DFT results

Formula & System & Functional & Remark & Intrinsic coercive field from the path's steepest slope (forward) [MV/cm] & Intrinsic coercive field from the path's steepest slope (backward) [MV/cm] \\
\hline
polar orthorhombic (Pca21) HfO2 with Sr on 3.12% of the cation sites and compensating vacancies on 1.56% of the O sites & (001) film at -2% biaxial strain, one quasi-random Hf31SrO63 cell, uniform polarization reversal through the tetragonal structure & r²SCAN & the same calculation in r2SCAN+rVV10 missed its lab check; the tetragonal structure is distorted; real films switch at far lower fields & 23.7 & 13.4 \\